Calculated properties

Calculations on CaCdF4 in P4/mmm with LDA yield a volume of 12 Å³/atom. With PBE, we obtain for an ordered Ge0.25Si0.75O2(010) slab in No. 65 (9.1 Å thin film) a mean distance to the nearest neighbour of 1.767 Å, a distance between the film's outermost nuclei of 8.434 Å and a shortest distance between two atoms of 1.692 Å. Calculations on an ultrathin sheet of skippenite (Bi2Se2Te) (1 layer thick) with PBEsol+D3 yield an ionization energy of 5.9 eV. With LDA, we obtain for an In4NP2As(11-20) slab in No. 160 (6.1 Å thin film) a calculated smallest direct gap of 0.593 eV. Calculations on Li2SeO4 in P21/c with r²SCAN+rVV10 yield a mean electron effective mass of 0.72 m_e. With LDA, we obtain for a neutral selenium vacancy (V_Se) in ordered ZrS1.5Se0.5 in No. 156 (24-atom supercell, referenced to the pure elements) (remark: doubtful: it includes the strain energy of another functional's geometry) a formation energy of 3.3 eV. Calculations on an ordered Cd0.5Zn0.5Te(110) slab in No. 122 (11.1 Å thin film) with PBEsol yield a calculated band gap of 1.5 eV. Calculations on the (11-20) surface of InGaZnO4 in R3m (5.0 Å film) with PBEsol (remark: doubtful: the cells may differ in a second way, such as a distortion that only some of them made, so their differences needn't come from the stated change) yield a shortest distance between two atoms of 1.839 Å.